Computed values

Tersoff (force field) predicts that wurtzite gallium arsenide [P6_3mc, No. 186] (+1.5% biaxial strain in the (11-20) plane) has a lowest optical phonon at the zone centre (negative if imaginary) of 92.74 cm⁻¹.
PBEsol predicts that AlSb [F-43m] (+1% uniaxial strain along [110]) has a lowest optical phonon at the zone centre (negative if imaginary) of 308.7 cm⁻¹, a mean lattice thermal conductivity at 300 K of 42.61 W/(m K) and a mean lattice thermal conductivity at 300 K with a single isotope of each element of 43.68 W/(m K). In experiments on unstrained AlSb (sphalerite, F-43m), the thermal conductivity is 60 W/(m K) (300 K).
HSE12 predicts that Ti3Ga5 [Pmmm, No. 47] has a lowest optical phonon at the zone centre (negative if imaginary) of 114.2 cm⁻¹.
r2SCAN predicts that W4CuGa [I422, No. 97] has a lowest optical phonon at the zone centre (negative if imaginary) of 68.16 cm⁻¹.
PET-OMat-S (machine-learned potential) predicts that Pd8Te [I4/mmm, No. 139] has a lowest optical phonon at the zone centre (negative if imaginary) of 61.82 cm⁻¹.
HISS predicts that Ag2Te2Se [C2/m, No. 12] has a lowest optical phonon at the zone centre (negative if imaginary) of 36.96 cm⁻¹.
PBEsol gives normal spinel Mg2TiO4 [Fd-3m] a lowest optical phonon at the zone centre (negative if imaginary) of 197.0 cm⁻¹, a mean lattice thermal conductivity at 300 K of 25.94 W/(m K) and a mean lattice thermal conductivity at 300 K with a single isotope of each element of 26.50 W/(m K).
r2SCAN predicts that BaAg2SnS2Se2 [C2, No. 5] (+2% biaxial strain in the (001) plane, other dimensions held) has a lowest optical phonon at the zone centre (negative if imaginary) of 35.40 cm⁻¹.
r2SCAN gives Cu2CdHfSe2Te2 [Fmm2] (+0.5% biaxial strain in the (001) plane) a lowest optical phonon at the zone centre (negative if imaginary) of 40.99 cm⁻¹.
r2SCAN predicts that GaAlBAs3 [P3m1] has a lowest optical phonon at the zone centre (negative if imaginary) of 65.21 cm⁻¹, a mean lattice thermal conductivity at 300 K of 28.03 W/(m K), a lattice thermal conductivity across the c axis at 300 K of 30.12 W/(m K) and a mean lattice thermal conductivity at 300 K with a single isotope of each element of 28.47 W/(m K).
PET-OMAD-S (machine-learned potential) predicts that IST [Immm, No. 71] (on the lattice of Sc3SbTe2) has a lowest optical phonon at the zone centre (negative if imaginary) of 33.66 cm⁻¹.
PBEsol predicts that HfV5Sn2 [P-4m2, No. 115] has a lowest optical phonon at the zone centre (negative if imaginary) of 81.88 cm⁻¹.
r2SCAN predicts that ScPtCo4 [F-43m, No. 216] has a lowest optical phonon at the zone centre (negative if imaginary) of 113.4 cm⁻¹.
PBEsol predicts that hexagonal Mn3Ge [P63/mmc] has a lowest optical phonon at the zone centre (negative if imaginary) of 130.5 cm⁻¹.
MACE-MPA-0 (machine-learned potential) gives Cs3ClBr2 [P-3m1, No. 164] a lowest optical phonon at the zone centre (negative if imaginary) of 34.91 cm⁻¹.
r2SCAN+rVV10 gives PbZnSe2 [R3m, No. 160] a lowest optical phonon at the zone centre (negative if imaginary) of 37.27 cm⁻¹.
SevenNet-0 (machine-learned potential) predicts that Mn5Ru [Cmmm, No. 65] (remark: doubtful: it relaxed to a cell whose proportions differ from the given one's by over 8%) has a lowest optical phonon at the zone centre (negative if imaginary) of 101.8 cm⁻¹.
PBEsol gives CeAu2Al [Fm-3m] a lowest optical phonon at the zone centre (negative if imaginary) of 66.16 cm⁻¹.
PBEsol gives HgGa4As4Se [R3m, No. 160] a lowest optical phonon at the zone centre (negative if imaginary) of 23.37 cm⁻¹.
PBEsol+SOC predicts that Fr2TlInCl6 [Fm-3m, No. 225] has a lowest optical phonon at the zone centre (negative if imaginary) of -25.94 cm⁻¹.
PBEsol predicts that Hf2Ta3NbN6 [P-6m2, No. 187] has a lowest optical phonon at the zone centre (negative if imaginary) of 63.07 cm⁻¹, a resistivity from phonons at 300 K (in the basal plane) of 29.16 μΩ cm, a resistivity from phonons at 300 K (along c) of 31.85 μΩ cm, an electron-phonon coupling constant λ of 0.331 and an electrons' mean free path at 300 K of 7.378 nm.
AM05 predicts that BaMgO2 [P4/nmm, No. 129] has a lowest optical phonon at the zone centre (negative if imaginary) of 77.76 cm⁻¹, a mean electronic relative permittivity of 3.986, a long-wavelength refractive index (mean over directions) of 1.997 and a birefringence (extraordinary less ordinary index) of 0.068.
PBEsol gives Pb3SnS4 [C2/m, No. 12] (-1.5% biaxial strain in the (001) plane) (remark: doubtful: differences from other cells or methods may come from unequal k-meshes, smearings or other settings) a lowest optical phonon at the zone centre (negative if imaginary) of 51.30 cm⁻¹.
HSE06 predicts that TaPt [Cmcm] (+3% biaxial strain in the (010) plane, other dimensions held) has a lowest optical phonon at the zone centre (negative if imaginary) of 79.22 cm⁻¹.